formula & symmetry & system & method & remark & ΔHf [eV/atom] & experimental value \\
\hline
LaEuTi₂O₆ & P4/mmm, No. 123 & - & GGA-PBEsol & - & -3.34 & - \\
ScCoGeC & Pmc21 & - & GGA-PBEsol & - & -0.09 & - \\
PdNi₂Ge₄ & R-3m, No. 166 & - & GAM & - & -0.16 & - \\
B₂CS & I-42d, No. 122 & - & SevenNet-0 (machine-learned potential) & - & -0.08 & - \\
Ta3MoSe6Te2 & Pmm2 & - & PET-MAD-S 1.6 (machine-learned potential) & doubtful: it includes the strain energy of another functional's geometry & -0.75 & - \\
HgBe₆Te₇ & I-4m2, No. 119 & - & MACE-MPA-0 (machine-learned potential) & - & -0.33 & - \\
fluorite-type SnO₂ & - & - & RPA@r2SCAN & - & -1.65 & SnO2 (tetragonal, P42/mnm): formation enthalpy = -580.7 kJ/mol (298 K) \\
MoGa₂ & P6₂22, No. 180 & - & PET-OMAD-S (machine-learned potential) & - & -0.03 & - \\
In₂GaAl₂BAs₆ & P1, No. 1 & P1-type order, 55% pairs of dissimilar atoms & r²SCAN & - & -0.31 & - \\
YScAlIn₃Te₆ & P1, No. 1 & - & PET-OMat-S (machine-learned potential) & - & -0.68 & - \\
NaCaCoH₆ & F-43m, No. 216 & - & RPA@r2SCAN & - & -0.40 & - \\
Fe₂Ir₂Co₂GaSi & P-4m2, No. 115 & - & MS-B86bl & doubtful: it includes the strain energy of another functional's geometry & -0.36 & - \\
SrHOCl & P63mc & - & r²SCAN & - & -2.36 & - \\
Ba₂SnWS₆ & Pmn2₁, No. 31 & - & AM05 & doubtful: it includes the strain energy of another functional's geometry & -1.02 & - \\
W₂TiMoTe₈ & Pmm2, No. 25 & - & SevenNet-0 (machine-learned potential) & doubtful: it includes the strain energy of another functional's geometry & -0.35 & - \\
Cs₂HfF₄I₂ & I4/mmm, No. 139 & - & r²SCAN & - & -3.06 & - \\
Hf₄Si₅Ge₃ & Cm, No. 8 & - & HSE & - & -0.54 & - \\
Sn₅S₆Te₄ & P3m1, No. 156 & - & rev-vdW-DF2 & - & -0.27 & - \\
TaPtGe & P2₁/m, No. 11 & - & r2SCAN+SOC & - & -0.36 & - \\
B2CO & I-42d & - & r²SCAN & - & -1.00 & - \\
Cr₃B₄ & Immm, No. 71 & - & r2SCAN-L & doubtful: it includes the strain energy of another functional's geometry & -0.38 & formation enthalpy = -281.2 kJ/mol (orthorhombic, 298 K) \\
IrPdGe₂Si₂ & R-3m, No. 166 & - & r²SCAN & - & -0.22 & - \\
InTe2 & Cmcm & - & r2SCAN+D3(BJ) & doubtful: it relaxed to a cell whose proportions differ from the given one's by over 8% & -0.29 & - \\
NaClF₆ & R-3, No. 148 & - & LDA & - & -1.39 & - \\